[LAK on r2SCAN geometries] amorphous InGaZnO4 of low density (4.75 g/cm³), O atom (bonded to 1 In, 1 Ga and 1 Zn; 3.28 Å from the defect) at an O vacancy (charge +2; the missing O was bonded to 1 In and 3 Zn; nearest metals In at 2.0 Å, Zn at 2.0 Å, Zn at 2.3 Å, Zn at 3.1 Å and Zn at 3.2 Å) (remark: such values missed their lab check; a learned potential made the glass): nuclear quadrupole coupling constant C_Q of ¹⁷O = 4.05 MHz